## Al (aluminium) [Fm-3m], Re_Al at the (111) intrinsic stacking fault
r2SCAN (VASP) results
QTAIM charge of Re in the site adjacent to the fault plane: -4.7 e
minimum Re–Al separation for the site nearest the fault plane: 2.752 Å
distance of the Re atom from its nominal position when occupying the site nearest the fault plane: 0.02 Å
Bader charge on Re in the bulk-like region far from the fault: -5.0 e
distance from Re to its nearest Al neighbor in the bulk-like region far from the fault: 2.751 Å
Re off-site displacement (far from the fault plane): 0.00 Å

## one Re atom on free-standing monolayer 1H-MoSe2 with one Mo vacancy, where it lands
r2SCAN+rVV10 results
atoms-in-molecules (AIM) charge on Re: 0.72 e
m_Hirshfeld(Re): 0.32 Bohr magnetons
total spin moment of the cell: 1 Bohr magnetons
nearest-neighbour Re–Se distance: 2.50 Å

## single Re adatom on a free-standing h-BN monolayer containing a divacancy, at its final position after adsorption
r2SCAN+rVV10 results
atoms-in-molecules (AIM) charge on Re: 0.86 e
m_Hirshfeld(Re): 1.00 Bohr magnetons
total spin moment of the cell: 1 Bohr magnetons
nearest-neighbour Re–N distance: 1.96 Å
nearest-neighbour Re–B distance: 2.18 Å

## one Re atom on free-standing graphene with a trivacancy, at its final position after adsorption
r2SCAN+rVV10 results
atoms-in-molecules (AIM) charge on Re: 1.37 e
m_Hirshfeld(Re): 1.31 Bohr magnetons
total spin moment of the cell: 1 Bohr magnetons
nearest-neighbour Re–C distance: 2.03 Å

## one Re atom on defect-free freestanding single-layer InSe, at its final position after adsorption
r2SCAN+rVV10 results
atoms-in-molecules (AIM) charge on Re: 0.49 e
nearest-neighbour Re–Se distance: 2.77 Å